{"compound": "MgHgZn3Se5", "space_group": "R3m", "method": "PET-MAD-S 1.6 (machine-learned potential)", "cell volume per atom [Å^3/atom]": 24.8}
{"compound": "Al2SeSI2", "space_group": "P-1", "method": "r²SCAN+D3(BJ)-ATM", "cell volume per atom [Å^3/atom]": 31.7}
{"compound": "Sr₄SbTe₂Cl", "space_group": "No. 139", "method": "r2SCAN", "cell volume per atom [Å^3/atom]": 36.4}
{"compound": "Cu₃TaSSe₃", "space_group": "No. 160", "method": "r2SCAN", "cell volume per atom [Å^3/atom]": 22.2}
{"compound": "La₃Bi₆SbAs₂", "space_group": "No. 12", "method": "r2SCAN", "cell volume per atom [Å^3/atom]": 29.2}
{"compound": "Ni3Sn-type Ti₃In", "method": "PET-OMAD-S (machine-learned potential)", "cell volume per atom [Å^3/atom]": 17.5}
{"compound": "NiPt", "space_group": "R-3m", "system": "+2.25% biaxial strain in the (10-10) plane", "method": "EAM (force field)", "cell volume per atom [Å^3/atom]": 12.9}
{"compound": "LuCoIn5", "space_group": "P4/mmm", "method": "vdW-DF-C09", "cell volume per atom [Å^3/atom]": 21.3}